r2SCAN+rVV10 predicts that the band of the O-H stretch of OH bonded to Si (one mode per cell) at the reacting site after the step Si-O-H* + HfCl4 → Si-O-HfCl3* + HCl (earlier: SiCl4 binds at O-H and loses Cl as HCl, then H2O replaces the grafted group's Cl with OH, releasing HCl (three times)) on α-cristobalite SiO2(101) with a single-silanol density of 4.9 nm⁻² (1.6 nm² cell) (remark: such values missed their lab check in r2SCAN+rVV10; the product may have lower forms) has a harmonic wavenumber of 3863 cm-1, an anharmonic wavenumber (Morse estimate) of 3678 cm-1 and a harmonic wavenumber with D in place of H of 2813 cm-1.
PBEsol gives the band of the C-H stretch of CH3 bonded to N (one mode per cell) at the reacting site before the step N-Hf(NH2)(NEtMe)2* + NH3 → N-Hf(NH2)2(NEtMe)* + HNEtMe (earlier: Hf(NEtMe)4 binds at N-H and loses NEtMe as HNEtMe, then NH3 replaces the grafted group's NEtMe with NH2, releasing HNEtMe) on β-Si3N4(0001) with NH2 and NH coverages of 6.0 and 6.0 nm⁻² (1.5 nm² cell) (remark: such values missed their lab check in r2SCAN+rVV10) a harmonic wavenumber of 3006 cm-1.
RPBE at r2SCAN's lattice predicts that Al replacing Si neighboring B replacing C in 4H-SiC (4H polytype, charge +4, C3v symmetry, local vibrational mode: the 2nd highest of 2, mostly of atoms other than the defect's B, in a phonon gap) (remark: its lab check passed, but had no case like this) has a harmonic wavenumber of 666 cm-1.
PBEsol gives the band of the torsion of CH3 bonded to three Mo (one mode per cell) at the reacting site after the step Pt(MeCp)Me3 → Pt(MeCp)Me2* + Me* on clean Mo(110) surface (1.1 nm² cell) (remark: such values missed their lab check in r2SCAN+rVV10; other bonds also changed, which the equation doesn't show; the product may have lower forms) a harmonic wavenumber of 429 cm-1.
PBEsol gives the band of the antisymmetric Si-Cl stretch of Cl bonded to Si (3 modes per cell) at the reacting site before the step O-H* + O-Si(SiCl3)Cl2* → (O)2Si(SiCl3)Cl* + HCl (earlier: Si2Cl6 binds at O-H and loses Cl as HCl; SiCl3 = trichlorosilyl) on a-InGaZnO4 (6.9 OH/nm²) (1.2 nm² cell) (remark: such values missed their lab check in r2SCAN+rVV10; one small patch, and a learned potential made the glass) a harmonic wavenumber (intensity-weighted mean) of 560 cm-1.
PBEsol at r2SCAN's lattice gives F replacing N neighboring Li replacing Ga in wurtzite GaN (charge 0, Cs symmetry, local vibrational mode: the highest of 6, mostly of atoms other than the defect's Li and F) (remark: may lie within the host's longitudinal optical band) a harmonic wavenumber (72-site cell, one k-point) of 742 cm-1.
r2SCAN+rVV10 gives the band of the umbrella of CH3 bonded to Al (one mode per cell) at the reacting site after the step SiMe3* → SiMe2* + Me* (earlier: SiMe3(NMe2) dissociates at its bond to NMe2) on clean Al(111) surface (1.1 nm² cell) (remark: such values missed their lab check in r2SCAN+rVV10; the product may have lower forms) a harmonic wavenumber of 1185 cm-1 and a harmonic wavenumber with D in place of H of 923 cm-1.
r2SCAN+rVV10 predicts that the band of the Ge-H stretch of GeH bonded to three Ge (one mode per cell) at the reacting site after the step GeH4(g) → GeH3* + H* (at the two atoms of one dimer (bare Ge and bare Ge)) on clean Ge(001)-2×1 (2.6 nm² cell) (remark: the product may have lower forms) has a harmonic wavenumber of 2045 cm-1, an anharmonic wavenumber (Morse estimate) of 1963 cm-1 and a harmonic wavenumber with D in place of H of 1456 cm-1.
rev-vdW-DF2 gives the band of the Si-O stretch of O bonded to Hf and Si (one mode per cell) at the reacting site after the step O-H* + Si2Cl6 → O-Si(SiCl3)Cl2* + HCl (SiCl3 = trichlorosilyl) on hydroxylated monoclinic HfO2(-111), with 2.3 terminal OH and 2.3 bridging OH per nm² (1.3 nm² cell) (remark: such values missed their lab check in r2SCAN+rVV10; the product may have lower forms) a harmonic wavenumber of 850 cm-1.
rev-vdW-DF2 predicts that the band of the Mo-F stretch of F bonded to Mo and W (mixed with the W-F stretch of F bonded to Mo and W; 2 modes per cell) at the reacting site after the step MoF6 → MoF5* + F* on bare W(110) (1.1 nm² cell) (remark: such values missed their lab check in r2SCAN+rVV10; the product may have lower forms) has a harmonic wavenumber (intensity-weighted mean) of 457 cm-1.
r2SCAN+rVV10 predicts that the band of the O-H stretch of hydrogen-bonded OH bonded to three La (one mode per cell) at the reacting site after the step O-H* + MoO2Cl2 → O-MoO2Cl* + HCl on hydroxylated hexagonal La2O3(0001), with 10.0 OH per nm² (1.2 nm² cell) (remark: such values missed their lab check in r2SCAN+rVV10; one of several forms of this termination; the product may have lower forms) has a harmonic wavenumber of 3743 cm-1 and a harmonic wavenumber with D in place of H of 2725 cm-1.
HSE06 at r2SCAN's lattice predicts that Ga replacing Mg neighboring a H interstitial defect in rock-salt MgO (charge -2, C3v symmetry, local vibrational mode: the highest of 2) has a harmonic wavenumber (78-site cell, one k-point) of 1734 cm-1.
r2SCAN+rVV10 gives the band of the bend of CH bonded to two C, Pt and Ru (the 7th highest in wavenumber of 8 such; 2 modes per cell) at the reacting site after the step Pt(MeCp)Me3 → C9H15Pt* + H* (Pt(MeCp)Me3 dissociates at a C-H bond of the ring's methyl) on clean Ru(0001) surface (1.0 nm² cell) (remark: such values missed their lab check in r2SCAN+rVV10; the product may have lower forms) a harmonic wavenumber (intensity-weighted mean) of 755 cm-1 and a harmonic wavenumber with D in place of H of 544 cm-1.
PBEsol gives the band of the umbrella of CH3 bonded to C (2 modes per cell) at the reacting site after the step Si-H* + Hf(MeCp)2Me(OMe) → Si-Hf(MeCp)2(OMe)* + CH4 on H-terminated Si(100)-(2×1) (one H per dimer atom) (1.2 nm² cell) (remark: the product may have lower forms) a harmonic wavenumber (intensity-weighted mean) of 1339 cm-1.
RPBE at r2SCAN's lattice gives N replacing P neighboring a H interstitial defect in zinc-blende GaP (F-43m) (charge -1, C2v symmetry, local vibrational mode: the 2nd highest of 6) (remark: the cell may be too small) a harmonic wavenumber (64-site cell, one k-point) of 1078 cm-1.
rev-vdW-DF2 predicts that the band of the antisymmetric C-H stretch of CH2 bonded to C and N (one mode per cell) at the reacting site after the step Si-H* + Hf(NEtMe)4 → Si-Hf(NEtMe)3* + HNEtMe on Si0.5Ge0.5(100)-(2×1), with one H on each dimer atom (1.2 nm² cell) (remark: one random arrangement of the alloy; the product may have lower forms) has a harmonic wavenumber of 2866 cm-1.
r2SCAN predicts that the B self-interstitial in cubic BN (charge +1, D2d symmetry, local vibrational mode: the 2nd highest of 2, degenerate) has a harmonic wavenumber of 1407 cm-1 and a harmonic wavenumber (¹⁰B in place of ¹¹B at the defect's B) of 1442 cm-1.
PBEsol gives the band of the bend of OH bonded to Mo (one mode per cell) at the reacting site after the step O-MoCl4* + H2O → O-MoCl3(OH)* + HCl (earlier: MoCl5 binds at O-H and loses Cl as HCl) on hydroxylated (0001) surface of α-Al2O3 at a bridging OH coverage of 15.3 nm⁻² (1.4 nm² cell) (remark: such values missed their lab check in r2SCAN+rVV10; the product may have lower forms) a harmonic wavenumber of 863 cm-1.
HSE06 at r2SCAN's lattice gives B replacing Ga neighboring a vacant Ga site in cubic GaAs (charge -1, Cs symmetry, local vibrational mode: the highest of 3, mainly a stretch of As-B) a harmonic wavenumber (64-site cell, one k-point) of 524 cm-1.
PBEsol predicts that the band of the rock of CH3 bonded to Al and Rh (the lower in wavenumber of 2 such; one mode per cell) at the reacting site after the step AlMe3 → AlMe2* + Me* on clean Rh(111) surface (1.0 nm² cell) (remark: such values missed their lab check in r2SCAN+rVV10; the product may have lower forms) has a harmonic wavenumber of 562 cm-1.
rev-vdW-DF2 predicts that the band of the bend of OH bonded to two Zr (the 3rd highest in wavenumber of 3 such; 3 modes per cell) at the reacting site before the step O-H* + MoO2Cl2 → O-MoO2Cl* + HCl on hydroxyl-covered monoclinic ZrO2(001) with 7.5 bridged OH groups per nm² (1.1 nm² cell) (remark: such values missed their lab check in r2SCAN+rVV10; less sure, as it couples to atoms that were held) has a harmonic wavenumber (intensity-weighted mean) of 566 cm-1.